{"formula": "La2CoCuSb4", "sg": "P-4m2, No. 115", "xc": "DFT (LDA)", "electronic density of states near the Fermi level (within about 0.2 eV) [states/eV per atom]": 0.719, "degree of spin polarisation around EF [%]": -26.24, "maximum site-projected spin moment [μ_B]": 0.543}
{"formula": "TaWS4", "case": "sheet, +1.5% uniaxial strain along a shortest lattice vector", "xc": "PW91", "electronic density of states near the Fermi level (within about 0.2 eV) [states/eV per atom]": 0.395}